Relaxed structures from a DFT study of these cases:
- P on Si's site with added H near the interface of HfO2/SiO2 on Si(001)
- P on Si's site near the interface of HfO2/SiO2 on Si(001)

They can include metastable forms and reference structures, such as a clean host or a free molecule. Learned potentials proposed many of the starting structures, and made any amorphous part.

A periodic cell (H5Hf33O130PSi121), relaxed in r2SCAN:
290
Lattice="10.8885 0 0 0 10.8885 0 1.0762 -0.3654 37.9438" pbc="T T T"
O 2.825 2.754 0.118
O 8.283 8.138 0.164
Si 9.438 9.283 0.231
Si 4.012 3.871 0.261
Si 1.568 1.75 0.394
Si 1.976 7.059 0.353
Si 4.067 9.405 0.376
Si 7.489 1.813 0.539
Si 7.174 6.987 0.462
Si 9.154 3.596 0.569
Si 0.21 8.159 1.511
Si 2.796 0.068 1.58
Si 5.648 2.793 1.619
Si 8.46 0.037 1.683
Si 3.007 5.48 1.695
Si 5.598 8.214 1.698
Si 0.071 2.784 1.82
Si 8.279 5.401 1.761
Si 4.236 1.397 2.939
Si 1.526 4.18 3.036
Si 9.747 6.813 2.964
Si 1.493 9.55 2.962
Si 6.995 9.596 3.002
Si 6.894 4.121 3.121
Si 4.313 6.83 3.097
Si 9.751 1.317 3.162
Si 5.588 0.046 4.343
Si 2.89 2.757 4.337
Si 8.359 8.188 4.324
Si 8.312 2.727 4.406
Si 0.176 5.51 4.405
Si 2.872 8.211 4.351
Si 0.219 -0.032 4.458
Si 5.614 5.486 4.496
Si 6.934 1.386 5.739
Si 9.693 4.115 5.741
Si 1.523 6.871 5.746
Si 9.686 9.518 5.749
Si 4.238 9.569 5.727
Si 1.565 1.396 5.751
Si 4.207 4.107 5.757
Si 7.019 6.862 5.766
Si 2.901 0.042 7.126
Si 8.306 0.012 7.063
Si 5.59 2.759 7.092
Si 11.061 2.751 7.096
Si 2.862 5.493 7.092
Si 8.362 5.487 7.128
Si 5.603 8.204 7.093
Si 11.04 8.184 7.123
Si 9.66 1.377 8.417
Si 6.944 4.133 8.438
Si 6.973 9.552 8.448
Si 4.262 1.415 8.479
Si 1.517 4.145 8.459
Si 4.224 6.837 8.46
Si 9.715 6.834 8.524
Si 1.504 9.555 8.461
Si 5.629 0.029 9.793
Si 10.983 -0.001 9.789
Si 2.906 2.821 9.806
Si 8.303 2.757 9.76
Si 5.587 5.482 9.818
Si 2.858 8.194 9.83
Si 8.306 8.194 9.842
Si 11.088 5.479 9.884
Si 1.487 1.415 11.012
Si 6.969 1.4 11.143
Si 9.642 4.107 11.132
Si 4.255 9.567 11.127
Si 4.265 4.156 11.247
Si 6.923 6.838 11.194
Si 9.633 9.551 11.236
Si 1.55 6.853 11.291
Si 2.85 0.092 12.336
Si 11.026 2.708 12.393
Si 5.617 2.704 12.535
Si 8.27 5.441 12.509
Si 8.27 0.077 12.576
Si 5.601 8.249 12.558
Si 10.969 8.175 12.622
Si 3.01 5.569 12.696
Si 1.478 4.101 13.7
Si 1.543 9.646 13.717
Si 4.143 1.385 13.806
Si 9.754 1.354 13.868
Si 7.026 3.993 13.892
Si 9.572 6.746 13.961
Si 6.777 9.749 13.956
Si 4.316 7.087 14.163
H 6.109 4.764 14.759
Si 2.55 2.557 15.023
Si 0.485 0.234 15.147
Si 10.861 5.184 15.065
O 7.747 9.054 15.097
Si 8.706 2.933 15.172
Si 3.159 8.885 15.195
Si 4.92 10.552 15.169
O 1.506 1.434 15.604
Si 8.031 7.538 15.63
O 9.786 4.076 15.684
P 5.747 7.054 16.024
H 0.75 5.838 16.141
O 3.122 3.305 16.35
H 5.321 0.119 16.53
O 8.196 2.152 16.516
O 11.096 10.31 16.551
O 2.38 8.713 16.663
O 5.378 5.662 16.784
O 8.708 7.675 17.112
Si 1.175 9.415 17.52
Si 2.729 3.361 17.917
O 6.641 3.672 17.865
Si 7.944 2.716 18.014
O 1.205 3.935 18.098
Si 5.473 4.752 18.116
O 10.202 5.825 18.119
O 11.101 8.294 18.183
Si 9.78 7.369 18.285
O 9.359 3.375 18.509
O 3.981 4.235 18.512
O 2.821 1.89 18.569
Si 10.641 4.385 18.711
O 1.869 10.306 18.685
O 7.444 1.55 18.998
O 6.027 5.62 19.359
Si 2.118 0.791 19.517
O 9.031 7.625 19.725
O 0.659 1.402 19.927
O 6.769 10.064 19.999
Si 7.608 0.559 20.257
O 10.841 4.601 20.29
O 9.22 0.311 20.384
O 2.986 0.555 20.858
Si 6.451 5.185 20.861
Si 10.466 1.068 21.058
O 7.897 4.525 21.104
Si 9.244 7.96 21.295
Hf 6.069 8.793 21.319
O 5.338 4.144 21.455
O 6.445 6.649 21.577
O 10.403 8.953 21.599
O 7.17 1.188 21.671
O 3.305 5.743 21.671
Hf 9.773 4.451 21.873
O 4.216 8.213 21.892
O 10.065 2.406 21.956
O 1.609 7.697 22.135
O 7.906 8.556 22.109
O 2.899 3.127 22.16
Si 3.934 4.349 22.203
O 9.394 6.567 22.17
O 11.116 0.279 22.321
Si 3.068 7.175 22.372
O 5.457 10.258 22.578
Hf 3.187 1.025 22.774
Hf 0.749 9.228 23.122
O 11.341 4.813 23.175
O 2.641 9.946 23.282
Hf 7.62 6.626 23.393
Hf 6.63 0.834 23.547
O 4.945 1.934 23.578
O 1.64 1.804 23.742
O 6.508 4.986 23.838
O 3.879 4.577 23.861
Hf 10.48 1.523 23.968
O 8.453 1.962 24.04
O 8.901 4.846 23.998
O 3.388 7.191 24.048
O 5.919 7.6 24.088
Hf 4.485 9.181 24.132
Hf 1.886 3.815 24.194
O 11.516 7.817 24.653
O 10.676 10.577 24.728
Hf 10.47 6.03 24.753
O 8.778 7.456 24.826
O 6.258 10.136 24.9
Hf 7.54 3.588 25.035
Hf 5.072 5.902 25.001
O 3.751 0.323 25.063
O 11.039 3.054 25.266
O 1.416 5.467 25.49
O 6.61 1.656 25.558
Hf 4.572 2.181 25.717
O 2.752 2.999 25.916
O 5.619 3.993 25.949
Hf 2.194 7.308 26.017
O 3.747 8.764 26.032
O 6.739 6.252 26.333
O 3.794 6.014 26.52
O 8.631 9.763 26.536
O 9.831 5.985 26.629
Hf 6.849 -0.254 26.768
O 1.481 0.762 26.846
Hf 8.327 7.579 26.81
Hf 10.551 10.409 26.79
O 8.026 3.745 26.926
O 1.308 9.106 26.87
Hf 3.048 10.465 26.904
O 9.948 1.44 27.033
Hf 0.966 2.701 27.168
O 4.714 0.885 27.358
O 6.517 8.806 27.562
Hf 6.537 4.904 27.908
O 9.997 7.938 28.035
O 1.979 6.898 28.078
O 7.289 1.12 28.203
O 10.416 3.896 28.212
O 2.262 3.782 28.326
Hf 8.904 2.478 28.385
O 4.925 3.668 28.473
Hf 3.407 5.458 28.503
O 8.051 6.159 28.562
Hf 9.984 5.837 28.76
O 5.25 6.381 28.857
O 2.795 9.714 28.867
O 10.646 10.326 28.872
Hf 0.862 8.501 28.979
Hf 5.615 1.871 29.207
O 0.943 1.853 29.344
O 7.32 3.453 29.409
Hf 5.775 8.324 29.39
O 5.425 10.481 29.665
O 3.743 1.501 29.898
O 11.098 6.923 30.116
Hf 2.368 2.96 30.204
O 9.301 1.872 30.282
O 2.917 5.106 30.385
O 7.393 8.199 30.361
Hf 3.62 10.36 30.523
Hf 10.915 0.478 30.586
O 9.549 4.661 30.733
O 4.413 8.466 30.89
O 0.938 9.353 30.885
O 5.861 2.494 31.239
Hf 7.941 3.236 31.397
O 1.955 0.852 31.601
O 1.06 3.68 31.653
Si 7.719 8.391 31.931
Si 10.584 4.499 31.954
O 3.506 3.37 32.07
O 7.073 4.92 32.059
Hf 11.172 7.859 32.133
O 9.179 7.825 32.191
O 9.889 0.077 32.274
O 2.399 7.206 32.256
O 7.471 9.938 32.308
Si 4.837 2.59 32.508
Hf 2.521 5.178 32.459
O 7.815 1.693 32.621
O 11.241 5.806 32.623
O 6.504 7.579 32.743
O 3.215 9.831 32.699
Si 8.415 0.233 32.916
O 4.266 1.108 32.884
O 4.723 5.935 32.934
Si 2.751 0.468 32.991
Hf 4.059 7.946 32.955
O 9.751 3.59 33.051
Si 6.373 5.927 33.076
O 5.442 3.314 33.839
O 11.193 8.722 33.917
O 1.917 0.773 34.304
O 2.433 5.194 34.42
O 8.257 0.059 34.54
O 7.18 5.824 34.49
Si 9.969 3.437 34.713
O 3.412 7.611 34.811
O 11.495 2.883 35.046
O 8.771 2.511 35.239
O 9.247 7.465 35.22
O 3.474 2.537 35.31
O 9.628 4.913 35.266
Si 10.743 8.141 35.344
Si 1.942 1.958 35.423
Si 5.101 2.797 35.363
Si 2.43 6.452 35.432
Si 7.797 1.24 35.541
O 6.183 1.567 35.51
Si 8.475 6.058 35.453
O 11.812 6.985 35.716
O 5.421 3.811 36.6
O 10.786 9.23 36.58
O 1.837 1.275 36.888
O 2.846 5.883 36.899
O 7.844 5.999 36.949
O 8.139 0.782 37.042
H 5.785 9.611 37.106
H 10.72 3.65 37.184
O 4.055 7.906 37.852

A periodic cell (H5Hf33O130PSi121, charge +2), relaxed in r2SCAN:
290
Lattice="10.8885 0 0 0 10.8885 0 1.0762 -0.3654 37.9438" pbc="T T T"
O 2.914 2.639 0.138
O 8.384 8.024 0.211
Si 4.076 3.782 0.266
Si 2.052 6.971 0.343
Si 9.509 9.197 0.253
Si 1.634 1.659 0.382
Si 4.168 9.301 0.398
Si 7.558 1.723 0.527
Si 7.251 6.893 0.48
Si 9.239 3.497 0.579
Si 0.299 8.069 1.523
Si 5.728 2.7 1.627
Si 2.878 10.855 1.581
Si 3.073 5.379 1.698
Si 5.691 8.108 1.736
Si 8.526 10.832 1.69
Si 0.154 2.678 1.837
Si 8.362 5.297 1.774
Si 4.332 1.284 2.945
Si 9.847 6.701 2.971
Si 1.599 9.437 2.976
Si 7.097 9.483 3.03
Si 6.99 4.007 3.135
Si 1.622 4.064 3.05
Si 4.408 6.697 3.106
Si 9.841 1.2 3.17
Si 8.468 8.069 4.349
Si 2.992 2.638 4.354
Si 8.411 2.609 4.416
Si 0.276 5.393 4.419
Si 2.984 8.082 4.358
Si 5.69 10.82 4.362
Si 5.712 5.358 4.521
Si 0.319 10.737 4.47
Si 9.803 3.983 5.748
Si 4.361 9.425 5.734
Si 1.676 1.265 5.767
Si 7.053 1.258 5.757
Si 4.325 3.96 5.789
Si 1.65 6.733 5.756
Si 7.133 6.727 5.788
Si 9.808 9.389 5.777
Si 0.277 2.617 7.112
Si 5.705 2.596 7.131
Si 8.482 5.342 7.147
Si 2.983 5.351 7.12
Si 0.297 8.051 7.136
Si 5.735 8.078 7.125
Si 3.02 10.773 7.127
Si 8.437 10.784 7.093
Si 4.393 1.2 8.504
Si 9.797 1.243 8.469
Si 1.639 3.979 8.474
Si 7.078 3.967 8.46
Si 4.349 6.704 8.478
Si 9.873 6.686 8.513
Si 1.637 9.423 8.492
Si 7.121 9.431 8.48
Si 2.995 2.576 9.787
Si 8.418 2.593 9.828
Si 5.722 5.331 9.813
Si 8.526 8.097 9.821
Si 0.335 5.328 9.899
Si 2.999 8.068 9.867
Si 5.765 10.733 9.888
Si 11.138 10.755 9.852
Si 1.659 1.204 11.146
Si 4.382 3.894 11.13
Si 7.154 6.71 11.08
Si 7.122 1.206 11.249
Si 9.806 3.937 11.156
Si 1.67 6.735 11.295
Si 4.406 9.355 11.253
Si 9.836 9.406 11.31
Si 3.055 -0.092 12.532
Si 11.135 2.532 12.461
Si 3.093 5.28 12.517
Si 8.464 5.378 12.462
Si 5.727 2.579 12.562
Si 5.847 7.955 12.578
Si 11.178 8.053 12.744
Si 8.417 10.736 12.689
P 5.01 6.026 13.645
Si 1.54 4.008 13.731
Si 6.999 4.125 13.762
Si 4.334 1.299 13.975
Si 9.809 1.253 13.976
Si 9.607 6.735 14.018
Si 1.827 9.42 13.972
Si 6.996 9.42 14.127
Si 2.66 2.534 15.098
Si 10.899 5.147 15.092
Si 8.642 2.97 15.194
Si 0.64 0.151 15.28
Si 5.223 10.485 15.336
Si 8.03 7.824 15.556
O 1.646 1.387 15.666
O 9.832 4.005 15.663
Si 5.005 6.909 15.687
Si 3.473 8.83 15.688
O 6.594 7.073 16.028
H 0.823 5.755 16.171
O 3.038 3.449 16.441
H 3.922 4.935 16.423
O 8.005 2.264 16.514
H 5.75 0.058 16.652
O 11.212 10.327 16.712
O 4.616 5.572 16.779
O 8.806 8.089 16.967
O 2.567 8.867 17.057
O 6.363 3.801 17.722
Si 1.213 9.459 17.778
Si 7.703 2.866 18
Si 2.478 3.378 18.007
O 9.96 5.95 17.954
O 0.971 3.989 18.062
Si 5.176 4.743 18.239
Si 9.701 7.529 18.227
O 11.145 8.255 18.249
O 2.59 1.877 18.534
O 9.103 3.556 18.461
O 3.72 4.213 18.701
Si 10.405 4.543 18.656
O 7.163 1.768 19.023
O 1.731 10.332 19.012
O 5.821 5.742 19.288
O 8.906 7.799 19.625
Si 1.981 0.898 19.689
O 11.422 1.557 20.015
O 6.587 10.261 19.991
O 10.656 4.817 20.202
O 9.041 0.557 20.298
Si 7.417 0.757 20.277
Si 6.333 5.38 20.83
O 2.919 0.779 20.971
O 7.779 4.715 21.009
Si 10.265 1.246 21.085
Si 9.142 8.142 21.212
O 5.224 4.335 21.415
Hf 5.936 9.014 21.368
O 6.339 6.864 21.474
O 10.337 9.104 21.47
O 3.198 5.921 21.625
O 7.03 1.349 21.71
O 4.085 8.397 21.816
Hf 9.659 4.634 21.857
O 9.909 2.603 21.954
O 9.274 6.746 22.083
O 1.495 7.869 22.103
O 7.825 8.752 22.05
O 2.821 3.3 22.208
Si 3.835 4.544 22.203
Si 2.957 7.354 22.331
O 10.826 0.414 22.354
O 5.266 10.484 22.609
Hf 3.154 1.208 22.912
O 11.247 4.959 23.136
Hf 11.505 9.384 23.089
Hf 7.533 6.833 23.34
O 2.498 10.113 23.321
Hf 6.49 1.008 23.616
O 1.498 1.941 23.706
O 4.879 2.168 23.673
O 3.771 4.82 23.837
O 6.419 5.205 23.755
O 8.804 4.995 23.925
Hf 10.353 1.673 24.007
O 8.324 2.12 24.042
O 3.283 7.389 24.009
O 5.819 7.797 24.003
Hf 1.811 3.953 24.174
Hf 4.354 9.362 24.152
O 11.399 7.944 24.607
O 10.589 -0.171 24.736
Hf 10.373 6.144 24.741
O 8.687 7.565 24.806
O 6.184 10.253 24.892
Hf 7.433 3.758 24.969
Hf 4.989 6.092 24.961
O 3.692 0.483 25.098
O 10.959 3.226 25.264
O 1.334 5.608 25.459
O 6.521 1.776 25.632
O 5.548 4.184 25.833
O 2.685 3.118 25.871
Hf 4.556 2.358 26.012
Hf 2.083 7.445 25.958
O 3.663 8.866 26.033
O 6.658 6.351 26.3
O 3.695 6.147 26.489
O 8.563 9.819 26.54
O 9.754 6.092 26.619
Hf 6.744 -0.211 26.778
Hf 8.245 7.658 26.812
Hf 10.458 10.525 26.777
O 1.426 0.877 26.855
O 7.959 3.829 26.864
O 1.194 9.201 26.858
Hf 2.964 10.543 26.923
O 9.895 1.565 26.983
Hf 0.908 2.812 27.142
O 4.732 0.732 27.407
O 6.452 8.832 27.578
Hf 6.44 4.915 27.821
O 1.839 7.007 28.044
O 4.992 3.302 28.054
O 9.867 7.994 28.103
O 7.316 1.108 28.216
O 10.361 3.992 28.202
O 2.274 3.851 28.296
Hf 8.836 2.568 28.357
Hf 3.214 5.627 28.459
O 7.935 6.185 28.528
Hf 9.875 5.913 28.779
O 5.142 6.318 28.82
O 2.707 9.759 28.867
O 10.565 10.422 28.862
Hf 11.626 8.59 28.985
Hf 5.634 1.767 29.238
O 0.905 1.944 29.334
O 7.232 3.502 29.383
Hf 5.732 8.28 29.393
O 5.411 10.465 29.719
O 3.713 1.511 29.877
O 11.045 6.971 30.12
Hf 2.36 2.999 30.184
O 9.252 1.958 30.253
O 2.93 5.129 30.361
O 7.33 8.154 30.39
Hf 3.575 10.365 30.514
Hf 10.868 0.563 30.576
O 9.492 4.715 30.745
O 4.345 8.442 30.853
O 11.737 9.41 30.886
O 5.811 2.543 31.224
Hf 7.887 3.287 31.377
O 1.925 0.885 31.592
O 1.033 3.736 31.607
Si 10.549 4.53 31.947
Si 7.676 8.422 31.946
O 3.466 3.392 32.076
O 7.05 4.966 32.075
Hf 11.132 7.891 32.136
O 9.142 7.875 32.218
O 9.851 0.15 32.255
O 2.363 7.231 32.255
O 7.435 9.984 32.256
Hf 2.482 5.206 32.439
Si 4.802 2.617 32.509
O 7.766 1.74 32.605
O 11.205 5.835 32.624
O 3.19 9.851 32.669
O 6.47 7.626 32.791
Si 8.371 0.278 32.885
O 4.242 1.129 32.877
O 4.703 5.962 32.94
Si 2.728 0.49 32.974
O 9.76 3.589 33.05
Hf 4.028 7.963 32.954
Si 6.351 5.964 33.102
O 5.424 3.319 33.844
O 11.188 8.715 33.941
O 1.915 0.769 34.305
O 2.421 5.186 34.4
O 8.234 0.062 34.505
O 7.169 5.84 34.512
Si 9.98 3.424 34.707
O 3.396 7.611 34.814
O 11.503 2.87 35.069
O 8.791 2.492 35.249
O 3.481 2.529 35.337
O 9.633 4.895 35.271
O 9.251 7.45 35.257
Si 1.951 1.942 35.431
Si 5.109 2.782 35.364
Si 2.433 6.431 35.424
Si 10.752 8.113 35.36
Si 7.808 1.226 35.534
O 6.196 1.558 35.518
Si 8.48 6.039 35.461
O 11.817 6.955 35.739
O 5.447 3.776 36.62
O 10.816 9.189 36.614
O 1.874 1.234 36.896
O 2.878 5.839 36.88
O 8.171 0.735 37.028
O 7.875 5.944 36.972
H 5.909 9.504 37.141
H 10.813 3.572 37.206
O 4.166 7.796 37.876

A periodic cell (H5Hf33O130PSi121, charge +2), relaxed in r2SCAN:
290
Lattice="10.8885 0 0 0 10.8885 0 1.0762 -0.3654 37.9438" pbc="T T T"
O 2.911 2.645 0.137
O 8.38 8.032 0.208
Si 9.507 9.203 0.243
Si 4.074 3.788 0.258
Si 2.05 6.976 0.336
Si 1.632 1.664 0.379
Si 4.164 9.308 0.388
Si 7.557 1.731 0.521
Si 7.249 6.899 0.473
Si 9.236 3.505 0.573
Si 0.297 8.076 1.512
Si 5.725 2.71 1.618
Si 2.875 10.861 1.572
Si 3.072 5.386 1.689
Si 5.688 8.117 1.725
Si 8.527 10.84 1.68
Si 0.151 2.686 1.83
Si 8.359 5.305 1.767
Si 4.33 1.292 2.934
Si 1.62 4.073 3.041
Si 9.845 6.71 2.962
Si 1.595 9.443 2.967
Si 7.095 9.493 3.018
Si 6.983 4.017 3.127
Si 4.405 6.707 3.095
Si 9.839 1.208 3.162
Si 2.989 2.647 4.341
Si 2.981 8.088 4.346
Si 8.466 8.081 4.335
Si 5.688 10.829 4.349
Si 8.405 2.618 4.401
Si 0.274 5.402 4.408
Si 5.706 5.372 4.513
Si 0.317 10.745 4.459
Si 7.05 1.268 5.745
Si 9.795 3.993 5.732
Si 1.647 6.742 5.746
Si 4.358 9.434 5.719
Si 1.673 1.275 5.755
Si 4.317 3.972 5.778
Si 7.128 6.744 5.775
Si 9.805 9.398 5.767
Si 0.265 2.625 7.091
Si 5.703 2.612 7.113
Si 2.973 5.358 7.113
Si 8.477 5.357 7.126
Si 0.296 8.06 7.123
Si 5.734 8.096 7.113
Si 3.017 10.782 7.108
Si 8.434 10.795 7.079
Si 7.079 3.983 8.441
Si 4.392 1.214 8.478
Si 9.795 1.251 8.459
Si 1.611 3.989 8.461
Si 4.352 6.714 8.46
Si 9.867 6.694 8.497
Si 1.639 9.431 8.477
Si 7.118 9.451 8.474
Si 2.977 2.579 9.746
Si 8.418 2.612 9.806
Si 5.729 5.346 9.794
Si 3.002 8.075 9.843
Si 8.528 8.108 9.805
Si 11.139 10.761 9.836
Si 0.304 5.328 9.896
Si 5.768 10.768 9.874
Si 1.661 1.21 11.127
Si 4.353 3.909 11.074
Si 7.157 6.733 11.073
Si 7.105 1.272 11.24
Si 9.76 3.952 11.18
Si 4.409 9.379 11.218
Si 1.656 6.742 11.257
Si 9.838 9.415 11.3
Si 11.168 2.57 12.436
Si 3.06 -0.094 12.509
Si 5.666 2.613 12.544
Si 3.074 5.291 12.459
Si 8.437 5.399 12.507
Si 5.855 8.009 12.541
Si 8.374 10.742 12.645
Si 11.192 8.044 12.728
Si 6.601 4.464 13.636
P 4.924 6.135 13.623
Si 1.606 3.992 13.728
Si 9.951 1.101 13.871
Si 1.92 9.336 13.947
Si 4.337 1.282 13.957
Si 9.649 6.719 14.033
Si 7.02 9.435 14.115
Si 2.688 2.491 15.109
H 6.815 4.265 15.099
Si 11.007 5.155 15.086
Si 0.742 0.025 15.239
Si 5.253 10.496 15.327
Si 9.186 2.585 15.459
Si 8.101 7.851 15.529
O 1.635 1.336 15.596
O 9.978 3.944 15.687
Si 3.553 8.796 15.703
Si 5.046 6.875 15.788
O 6.669 7.102 15.894
H 0.898 5.774 16.176
O 3.042 3.325 16.447
O 8.096 2.213 16.545
H 5.785 0.113 16.624
O 11.243 10.272 16.68
O 4.719 5.758 16.889
O 8.855 8.1 16.953
O 2.61 8.867 17.047
O 6.394 3.816 17.636
Si 1.255 9.437 17.777
O 9.999 5.945 17.93
Si 7.698 2.914 18.022
Si 2.535 3.381 18.001
O 1.004 3.987 18.058
Si 5.183 4.808 18.135
Si 9.736 7.522 18.22
O 11.187 8.237 18.252
O 9.132 3.569 18.43
O 2.6 1.886 18.576
O 3.772 4.204 18.678
Si 10.451 4.548 18.656
O 7.168 1.801 19.032
O 1.751 10.334 18.996
O 5.888 5.658 19.296
O 8.932 7.783 19.611
Si 1.986 0.895 19.701
O 11.412 1.528 20.015
O 6.579 10.272 19.984
O 10.667 4.818 20.204
O 9.029 0.556 20.301
Si 7.406 0.767 20.28
Si 6.34 5.334 20.833
O 2.904 0.75 20.994
O 7.792 4.679 21.05
Si 10.262 1.229 21.093
Si 9.156 8.125 21.203
Hf 5.944 8.992 21.348
O 5.235 4.304 21.451
O 6.347 6.831 21.472
O 10.35 9.089 21.459
O 3.205 5.899 21.631
O 7.018 1.359 21.711
O 4.096 8.378 21.829
Hf 9.671 4.62 21.864
O 9.921 2.59 21.961
O 7.831 8.736 22.026
O 9.285 6.733 22.078
O 1.506 7.853 22.101
O 2.818 3.282 22.223
Si 3.841 4.521 22.213
Si 2.965 7.332 22.334
O 10.815 0.394 22.362
O 5.293 10.453 22.604
Hf 3.148 1.195 22.928
O 11.258 4.952 23.143
Hf 11.512 9.365 23.087
Hf 7.535 6.806 23.326
O 2.502 10.093 23.328
Hf 6.491 0.993 23.616
O 1.493 1.925 23.717
O 4.881 2.149 23.679
O 3.772 4.801 23.849
O 6.427 5.186 23.769
O 8.813 4.975 23.923
Hf 10.353 1.654 24.017
O 8.325 2.099 24.043
O 3.288 7.368 24.013
O 5.828 7.774 24.006
Hf 4.365 9.337 24.142
Hf 1.813 3.94 24.182
O 11.403 7.928 24.605
O 10.594 -0.19 24.741
Hf 10.375 6.13 24.743
O 8.684 7.544 24.801
O 6.179 10.238 24.895
Hf 7.439 3.74 24.972
Hf 4.995 6.075 24.966
O 3.689 0.474 25.098
O 10.957 3.214 25.269
O 1.334 5.595 25.469
O 6.525 1.76 25.635
O 5.554 4.168 25.84
O 2.686 3.102 25.879
Hf 4.558 2.344 26.013
Hf 2.087 7.432 25.958
O 3.667 8.853 26.027
O 6.656 6.34 26.311
O 3.699 6.134 26.494
O 8.562 9.804 26.537
O 9.75 6.077 26.62
Hf 6.744 -0.225 26.779
Hf 8.244 7.643 26.807
Hf 10.457 10.508 26.779
O 1.424 0.862 26.859
O 7.961 3.816 26.869
O 1.196 9.186 26.857
Hf 2.965 10.529 26.916
O 9.893 1.548 26.982
Hf 0.908 2.797 27.144
O 4.731 0.719 27.408
O 6.452 8.819 27.58
Hf 6.44 4.902 27.825
O 1.842 6.995 28.046
O 4.99 3.29 28.059
O 9.871 7.983 28.098
O 7.315 1.094 28.219
O 10.36 3.977 28.204
O 2.271 3.839 28.299
Hf 8.836 2.553 28.356
Hf 3.215 5.614 28.46
O 7.936 6.172 28.533
Hf 9.875 5.901 28.776
O 5.142 6.305 28.827
O 2.708 9.746 28.863
O 10.565 10.409 28.865
Hf 11.629 8.578 28.983
Hf 5.632 1.753 29.238
O 0.904 1.931 29.337
O 7.232 3.488 29.385
Hf 5.731 8.268 29.392
O 5.408 10.452 29.721
O 3.711 1.498 29.881
O 11.043 6.961 30.12
Hf 2.359 2.987 30.185
O 9.252 1.945 30.255
O 2.929 5.118 30.363
O 7.331 8.148 30.389
Hf 3.57 10.353 30.511
Hf 10.867 0.551 30.576
O 9.491 4.703 30.746
O 4.343 8.43 30.854
O 11.743 9.399 30.885
O 5.811 2.53 31.225
Hf 7.887 3.275 31.375
O 1.924 0.875 31.595
O 1.032 3.725 31.609
Si 10.549 4.52 31.946
Si 7.676 8.414 31.946
O 3.465 3.381 32.078
O 7.048 4.956 32.074
Hf 11.131 7.881 32.13
O 9.14 7.867 32.219
O 9.85 0.137 32.257
O 2.361 7.221 32.255
O 7.433 9.975 32.261
Hf 2.481 5.196 32.437
Si 4.802 2.607 32.509
O 7.766 1.731 32.608
O 11.204 5.825 32.624
O 3.192 9.842 32.671
O 6.468 7.616 32.789
Si 8.371 0.268 32.886
O 4.242 1.121 32.885
O 4.701 5.952 32.941
Si 2.728 0.481 32.975
Hf 4.028 7.953 32.95
O 9.759 3.581 33.051
Si 6.349 5.955 33.099
O 5.424 3.314 33.842
O 11.19 8.709 33.936
O 1.915 0.761 34.307
O 2.418 5.179 34.401
O 8.232 0.056 34.507
O 7.169 5.832 34.509
Si 9.977 3.419 34.706
O 3.394 7.605 34.812
O 11.5 2.863 35.07
O 3.479 2.525 35.338
O 8.788 2.49 35.252
O 9.632 4.89 35.272
O 9.251 7.446 35.254
Si 1.95 1.938 35.428
Si 5.106 2.779 35.36
Si 2.43 6.427 35.421
Si 10.752 8.109 35.354
Si 7.805 1.223 35.533
O 6.193 1.555 35.521
Si 8.48 6.035 35.457
O 11.816 6.952 35.742
O 5.445 3.778 36.613
O 10.815 9.19 36.605
O 1.872 1.232 36.896
O 2.876 5.837 36.879
O 8.168 0.734 37.029
O 7.873 5.946 36.969
H 5.903 9.511 37.13
H 10.815 3.584 37.203
O 4.162 7.802 37.869
